{"formula": "single Sb atom adsorbed on clean GaAs(110)", "xc": "r²SCAN+rVV10", "shortest adatom–As bond length at the global-minimum site [angstrom]": 2.75, "perpendicular height over the clean surface's highest atom, in the most favorable site [angstrom]": 1.02, "atoms-in-molecules (AIM) charge at the lowest-energy site [e]": 0.05, "abs(ms) of the adatom from Hirshfeld partitioning, lowest-energy adsorption site [μB]": 0.57}
{"formula": "single O atom adsorbed on clean InAs(110)", "xc": "r²SCAN+rVV10", "shortest adatom–As bond length at the global-minimum site [angstrom]": 1.77, "perpendicular height over the clean surface's highest atom, in the most favorable site [angstrom]": 0.31, "atoms-in-molecules (AIM) charge at the lowest-energy site [e]": -1.19, "abs(ms) of the adatom from Hirshfeld partitioning, lowest-energy adsorption site [μB]": 0.00}